We ran DFT-r2SCAN on AgAl₈Sc₂ (P4/mmm) and found that its absorption of a small sphere in water (400 to 700 nm) is 9.5 μm²/μm³ and its absorption of a small sphere in water (700 to 1350 nm) is 5.2 μm²/μm³.
When MnNi6Ge (P4/mmm) is calculated with DFT-r2SCAN, the absorption of a small sphere in water (400 to 700 nm) is 14 μm²/μm³ and the absorption of a small sphere in water (700 to 1350 nm) is 4.0 μm²/μm³.
When AlSi₂Ti₂ (P4/mbm) is calculated with DFT-r2SCAN, the absorption of a small sphere in water (400 to 700 nm) is 11 μm²/μm³ and the absorption of a small sphere in water (700 to 1350 nm) is 4.4 μm²/μm³.
When GeHfNi (Pnma) is calculated with DFT-r2SCAN, the absorption of a small sphere in water (400 to 700 nm) is 13 μm²/μm³ and the absorption of a small sphere in water (700 to 1350 nm) is 3.9 μm²/μm³.
When Ca₂Ge₃Pt₄Ti (P4̄m2) is calculated with DFT-r2SCAN, the absorption of a small sphere in water (400 to 700 nm) is 18 μm²/μm³ and the absorption of a small sphere in water (700 to 1350 nm) is 6.9 μm²/μm³.
When Al₃CuSc₃Sn₂ (P6̄2m) is calculated with DFT-r2SCAN, the absorption of a small sphere in water (400 to 700 nm) is 13 μm²/μm³ and the absorption of a small sphere in water (700 to 1350 nm) is 4.3 μm²/μm³.
When BiCa₄Pt (C2/c) is calculated with DFT-r2SCAN, the absorption of a small sphere in water (400 to 700 nm) is 24 μm²/μm³ and the absorption of a small sphere in water (700 to 1350 nm) is 11 μm²/μm³.
We ran DFT-r2SCAN on Au₂CaSi (Cmcm) and found that its absorption of a small sphere in water (400 to 700 nm) is 26 μm²/μm³ and its absorption of a small sphere in water (700 to 1350 nm) is 7.2 μm²/μm³.
We ran DFT-r2SCAN on Fe₇Zn (Fm3̄m) and found that its absorption of a small sphere in water (400 to 700 nm) is 18 μm²/μm³ and its absorption of a small sphere in water (700 to 1350 nm) is 4.7 μm²/μm³.
When Zr2TiNi (P4mm) is calculated with DFT-r2SCAN, the absorption of a small sphere in water (400 to 700 nm) is 15 μm²/μm³ and the absorption of a small sphere in water (700 to 1350 nm) is 3.6 μm²/μm³.
We ran DFT-r2SCAN on Hf3InCN (P-3m1) and found that its absorption of a small sphere in water (400 to 700 nm) is 16 μm²/μm³ and its absorption of a small sphere in water (700 to 1350 nm) is 5.1 μm²/μm³.
When Al₃Si₄Y₂ (Cmce) is calculated with DFT-r2SCAN, the absorption of a small sphere in water (400 to 700 nm) is 9.2 μm²/μm³ and the absorption of a small sphere in water (700 to 1350 nm) is 3.1 μm²/μm³.
We ran DFT-r2SCAN on Ga₄Ni₂RhY (R3̄m) and found that its absorption of a small sphere in water (400 to 700 nm) is 19 μm²/μm³ and its absorption of a small sphere in water (700 to 1350 nm) is 6.2 μm²/μm³.
When Ca₂Ni₆P₃ (P6̄2m) is calculated with DFT-r2SCAN, the absorption of a small sphere in water (400 to 700 nm) is 22 μm²/μm³ and the absorption of a small sphere in water (700 to 1350 nm) is 4.7 μm²/μm³.
When Fe₃MnMo₂ (P6₃/mmc) is calculated with DFT-r2SCAN, the absorption of a small sphere in water (400 to 700 nm) is 10 μm²/μm³ and the absorption of a small sphere in water (700 to 1350 nm) is 3.1 μm²/μm³.
When ScZrS3 (P-6c2) is calculated with DFT-r2SCAN, the absorption of a small sphere in water (400 to 700 nm) is 6.7 μm²/μm³ and the absorption of a small sphere in water (700 to 1350 nm) is 11 μm²/μm³.
We ran DFT-r2SCAN on Ge₂NdPt (Immm) and found that its absorption of a small sphere in water (400 to 700 nm) is 12 μm²/μm³ and its absorption of a small sphere in water (700 to 1350 nm) is 5.9 μm²/μm³.
When Mo₂W (P3̄m1) is calculated with DFT-r2SCAN, the absorption of a small sphere in water (400 to 700 nm) is 9.3 μm²/μm³ and the absorption of a small sphere in water (700 to 1350 nm) is 4.8 μm²/μm³.
We ran DFT-r2SCAN on Hf₂PdSi₂ (P4/mbm) and found that its absorption of a small sphere in water (400 to 700 nm) is 13 μm²/μm³ and its absorption of a small sphere in water (700 to 1350 nm) is 4.2 μm²/μm³.
When Ba₃Ge₄Rh₄ (I4̄3m) is calculated with DFT-r2SCAN, the absorption of a small sphere in water (400 to 700 nm) is 19 μm²/μm³ and the absorption of a small sphere in water (700 to 1350 nm) is 7.9 μm²/μm³.
When LaRh₂Ti₂ (I4/mmm) is calculated with DFT-r2SCAN, the absorption of a small sphere in water (400 to 700 nm) is 14 μm²/μm³ and the absorption of a small sphere in water (700 to 1350 nm) is 5.1 μm²/μm³.
When Bi₆Ti₆Zr (P6/mmm) is calculated with DFT-r2SCAN, the absorption of a small sphere in water (400 to 700 nm) is 12 μm²/μm³ and the absorption of a small sphere in water (700 to 1350 nm) is 4.8 μm²/μm³.
We ran r2SCAN+rVV10 on Th4SiPTe2 (P2/m) and found that its absorption of a small sphere in water (400 to 700 nm) is 15 μm²/μm³ and its absorption of a small sphere in water (700 to 1350 nm) is 12 μm²/μm³.
We ran DFT-r2SCAN on PdAuZn6 (P4/mmm) and found that its absorption of a small sphere in water (400 to 700 nm) is 15 μm²/μm³ and its absorption of a small sphere in water (700 to 1350 nm) is 2.4 μm²/μm³.
We ran DFT-r2SCAN on Ag₃MgSc₂ (P4/mmm) and found that its absorption of a small sphere in water (400 to 700 nm) is 26 μm²/μm³ and its absorption of a small sphere in water (700 to 1350 nm) is 7.1 μm²/μm³.
When BaPdSi₄ (C2/m) is calculated with DFT-r2SCAN, the absorption of a small sphere in water (400 to 700 nm) is 12 μm²/μm³ and the absorption of a small sphere in water (700 to 1350 nm) is 3.7 μm²/μm³.
When AsHfTa (Pnma) is calculated with DFT-r2SCAN, the absorption of a small sphere in water (400 to 700 nm) is 13 μm²/μm³ and the absorption of a small sphere in water (700 to 1350 nm) is 4.9 μm²/μm³.
We ran DFT-r2SCAN on CSe₃Y₄ (I4/mmm) and found that its absorption of a small sphere in water (400 to 700 nm) is 14 μm²/μm³ and its absorption of a small sphere in water (700 to 1350 nm) is 23 μm²/μm³.
We ran DFT-r2SCAN on AlC₂TaTi₂ (P6₃/mmc) and found that its absorption of a small sphere in water (400 to 700 nm) is 13 μm²/μm³ and its absorption of a small sphere in water (700 to 1350 nm) is 4.8 μm²/μm³.
When Mg3PtAu (Fmmm) is calculated with DFT-r2SCAN, the absorption of a small sphere in water (400 to 700 nm) is 22 μm²/μm³ and the absorption of a small sphere in water (700 to 1350 nm) is 4.6 μm²/μm³.
When Pd₇Ru (Fm3̄m) is calculated with DFT-r2SCAN, the absorption of a small sphere in water (400 to 700 nm) is 12 μm²/μm³ and the absorption of a small sphere in water (700 to 1350 nm) is 2.3 μm²/μm³.
We ran DFT-r2SCAN on AlNb₂Pt (P4/mmm) and found that its absorption of a small sphere in water (400 to 700 nm) is 16 μm²/μm³ and its absorption of a small sphere in water (700 to 1350 nm) is 3.9 μm²/μm³.